HSE06 + spin-orbit coupling predicts that holes in YAlO3 (Pnma) has a thermoelectric power at 300 K and a carrier density of 1e+18 cm⁻³ of 638 μV/K, a thermoelectric power at 300 K and a carrier density of 1e+19 cm⁻³ of 442 μV/K, a thermoelectric power at 300 K and a carrier density of 1e+20 cm⁻³ of 260 μV/K and a thermoelectric power at 300 K and a carrier density of 1e+21 cm⁻³ of 130 μV/K.
r²SCAN + spin-orbit coupling gives holes in Sr3CaHf4O12 (Pm) a thermoelectric power at 300 K and a carrier density of 1e+18 cm⁻³ of 707 μV/K, a thermoelectric power at 300 K and a carrier density of 1e+19 cm⁻³ of 510 μV/K, a thermoelectric power at 300 K and a carrier density of 1e+20 cm⁻³ of 322 μV/K and a thermoelectric power at 300 K and a carrier density of 1e+21 cm⁻³ of 166 μV/K.